Simulation summary

formula & space group & case & functional & γ_surf [J m-2] \\
\hline
Pd8SbTe2(100) & C2/m, no. 12 & thickness t = 7.1 Å & PET-OMat-S (machine-learned potential) & 0.45 \\